Simulation summary

Q: What does rev-vdW-DF2 give for the decomposition of surface-bound C2H4 to surface-bound CH2CH and hydrogen adatom on Mo(111) (remark: not checked against measurements)?
A: The reaction energy (each species adsorbed separately) is -0.08 eV.

Q: What does r²SCAN on r²SCAN+rVV10 geometries give for the reaction Si-CH3 + H2S → Si-SH + CH4 of one molecule with one Si-CH3 bond in hydrogenated amorphous silicon carbonitride (a-SiCN:H, 39 at.% H, Si36N22C28H54 cell) (attack on Si bonded to 1 N and 3 C, cleaving one 1.87 Å bond to C that carries 3 H and 1 Si, at 111°, 111° and 112° to that bond, site chosen for low TS energy) (remark: the same calculation in r2SCAN+rVV10 missed its lab check on reaction energies; the glass is a bond-switching model)?
A: The reaction energy (from the free gas and the empty glass, with the by-product removed to the gas, negative if favourable) is -0.84 eV.

Task: estimate the rev-vdW-DF2//r²SCAN+rVV10 result for the reaction O-H* + O-AlEt2* → (O)2AlEt* + C2H6 (later ligand exchange; following O-H* + AlEt3 → O-AlEt2* + C2H6; the grafted Al is bonded to one O and one OH of the surface) on amorphous SiO2 with 4.1 OH/nm² (slab model with a 1.45 nm² lateral cell) (remark: not checked against measurements; one patch of a glass that a learned potential made).
Answer: reaction energy (to the separated products) -0.73 eV, reaction energy (to the adsorbed products, before desorption) -1.14 eV and desorption energy of the gaseous product 0.42 eV

Task: estimate the rev-vdW-DF2 result for the Al(CH3)3* fragmentation step giving Al(CH3)2* + CH3* on an Al3Sc(111) slab with an Al/Sc mixed termination (remark: this method puts whole depositions too far uphill).
Answer: reaction energy (each species adsorbed separately) -0.35 eV

Task: estimate the optB88-vdW//r²SCAN+rVV10 result for the reaction Ru(tmm)(CO)3 → Ru(tmm)(CO)2* + CO* (Ru(tmm)(CO)3 = tricarbonyl(trimethylenemethane)ruthenium) at a full inhibitor layer of 3-hexyne (bound by hexyne → C6H9* + ½ H2; 3.2 per nm²), less one molecule per cell, on bare (0001) face of ruthenium (1.57 nm² of surface per supercell) (remark: not checked against measurements; the inhibitors move aside, over an unknown barrier).
Answer: reaction energy (from the separated reactants to the adsorbed products) -1.60 eV

Q: What does optB88-vdW//rev-vdW-DF2 give for the reaction CCH2CH2CCCH2CHC* + O* → CCH2CH2CCCHCHC* + OH* on Ir(111) (remark: not checked against measurements)?
A: The reaction energy (each species adsorbed separately) is 0.27 eV.

Task: estimate the optB88-vdW//rev-vdW-DF2 result for the reaction Rh(MeCp)* + O* → Rh* + cyclo[C(CH3)(O)CHCHCHCH]* on Rh(211) (remark: this method puts whole depositions too far uphill).
Answer: reaction energy (each species adsorbed separately) 1.01 eV

Task: estimate the RPBE//rev-vdW-DF2 result for NH3* + F* → NH2* + HF* on Si-terminated RhSi(011) (MnP-type, b < a < c) (remark: not checked against measurements).
Answer: reaction energy (each species adsorbed separately) 1.45 eV

Q: What does ωB97M-V//r²SCAN+rVV10 give for the ligand transfer F* + Si(CH3)3(NMe2) → NMe2* + SiF(CH3)3, which hands NMe2 to a top Hf atom (originally bonded to 5 F and 1 O) on amorphous HfO2 with 6.7 F per nm² (1.19 nm² cell) (remark: not checked against measurements; one patch of a glass that a learned potential made; the product has a lower form; the surface is metastable, as it has a lower form)?
A: The reaction energy (from the separated reactants to the separated products) is 0.00 eV and the desorption energy of the gaseous product is 0.51 eV.

Task: estimate the RPBE//rev-vdW-DF2 result for the decomposition of surface-bound CH2 to surface-bound CH and hydrogen adatom on Ni(111) (remark: not checked against measurements).
Answer: reaction energy (each species adsorbed separately) -0.33 eV

Q: What does rev-vdW-DF2 give for SiClOC(CH3)(CHC(CH3)(O))(a) → acac(a) + SiCl(a) on CoSi2 (110) with Co/Si termination (acac: acetylacetonate) (remark: not checked against measurements)?
A: The reaction energy (each species adsorbed separately) is -0.19 eV.

Q: What does optB88-vdW//r²SCAN+rVV10 give for the reaction [C2H3O2]* + AlMe2(OiPr) → Me* + [C2H3O2]AlMe(OiPr)* (AlMe2(OiPr) = isopropoxodimethylaluminium) at a full inhibitor layer of acetic acid (bound by AcOH + OH* → C2H3O2* + H2O; 5.4 per nm²), less one molecule per cell, on amorphous Al2O3 with 7.2 OH per nm² (1.11 nm² cell) (remark: not checked against measurements; one patch of a glass that a learned potential made; the reference layer relaxed to a lower form; the slab has a lower form)?
A: The reaction energy (from the separated reactants to the adsorbed products) is -0.56 eV.

Q: What does RPBE//rev-vdW-DF2 give for the decomposition of adsorbed Al(acac)(CH3CH(CH2)CH3)2 to adsorbed Al(acac)(CH3CH(CH2)CH3) and adsorbed CH3CH(CH2)CH3 on the Al/Rh-terminated (110) surface of RhAl (acac: acetylacetonate) (remark: this method puts whole depositions too far uphill)?
A: The reaction energy (each species adsorbed separately) is -0.57 eV.